When an ordered monolayer of the phosphonic acid C12H27O3P (R-PO(OH)2 → RPO3* + H2, R = dodecyl) on bare Cu(100) (4.51 molecules per nm², 2 per cell) is calculated with optB88-vdW on rev-vdW-DF2 geometries (remark: not checked against measurements), the reaction energy per molecule (from the uncoated surface and the gas, negative if favourable) is -2.45 eV.